Calculated properties

Task: estimate the HSE06+D3(BJ)//r2SCAN+rVV10 result for a single Ti adatom supported on a MoTe$_2$ monolayer sheet (no reaction with the surface) (remark: the same calculation in r2SCAN+rVV10 missed its lab check).
Answer: binding energy against the free atom (positive if bound) 1.98 eV

Task: estimate the HSE06+D3(BJ)//r2SCAN+rVV10 result for one adsorbed Zn atom on the bare (110) surface of InP (no reaction with the surface) (remark: the same calculation in r2SCAN+rVV10 missed its lab check; the intact adatom is only metastable).
Answer: binding energy against the free atom (positive if bound) 1.04 eV